Computed values

DFT-PBEsol run on Ba2HfZrO6 (No. 225) finished: lowest ω_opt(Γ) (< 0 if imaginary) = -53.55 cm⁻¹
MACE-MPA-0 (machine-learned potential) run on Ta2MoC2Si (No. 107) finished: lowest ω_opt(Γ) (< 0 if imaginary) = 80.67 cm⁻¹